Simulation summary

1. rhombohedral SrThBr6 [No. 148]: PET-MAD-S 1.6 (machine-learned potential) volume 38.0 Å³ per atom
2. In2CS [P-4m2]: r2SCAN volume 20.8 Å³ per atom
3. monoclinic InGaTe3 [No. 11]: HSE06+D3(BJ) computed direct band gap 0.483 eV
4. monoclinic WTi4 [No. 12]: r2SCAN (remark: without LO-TO splitting) highest phonon wavenumber at q = 0 (without LO–TO splitting) 228 cm^-1
5. trigonal Sr2CaO3 [No. 164]: PBEsol volume 15.7 Å³ per atom
6. tetragonal TiAlC2 [No. 123]: r2SCAN-L formation energy from the elements -0.21 eV per atom
7. CrB-type YSi [Cmcm], -1.6% uniaxial strain along [100]: HSE06 minimum optical phonon frequency ω_min at the Γ point (imaginary modes negative) 158.4 cm^-1
8. tetragonal YHfSb [No. 129]: r2SCAN lattice parameter a 4.286 Å, unit cell dimension c 8.176 Å, calculated density 8.607 g/cc, mean nearest-neighbour distance 3.059 Å